gas-phase abstraction W((CH3)3CN)2(N(CH3)2)2 + H → W((CH3)3CN)2(CH3NCH2)(N(CH3)2) + H2 | ωB97X-D3(BJ) | Hirshfeld charge of W in the first product 0.65 e | second-product H–H separation for the newly formed bond 0.76 Å | Mayer bond order between the two newly bonded H atoms of the second product 1.00